When Pb3ZrTi2O9 (lead zirconium titanium oxide) (Pm) is calculated with revTPSS (remark: doubtful: it includes the strain energy of another functional's geometry), the formation energy from the elements is -2.38 eV atom⁻¹.